## In on Hf's site near the interface of amorphous HfO2 on amorphous InGa3Zn2O8, 2.2 Å into the amorphous HfO2 from interface 2, at a site bonded to 6 O
TASK results
remark: one site in one model; one charge is only metastable; the glass itself may hold the carrier; the same calculation in HSE06 missed its lab check
transition level above valence band of amorphous InGa3Zn2O8 (0/-1): -0.01 eV

## Sn on Ga's site near the interface of amorphous Al2O3 on amorphous InGa3Zn2O8, 0.7 Å into the amorphous InGa3Zn2O8 from interface 1, at a site bonded to 4 O
r2SCAN results
remark: one site in one model; a metastable level in HSE06; the glass itself may hold the carrier; includes a wider rearrangement of the stack; not converged with the cell's size; the same calculation in HSE06 missed its lab check
transition level above valence band of amorphous InGa3Zn2O8 (0/-1): 1.43 eV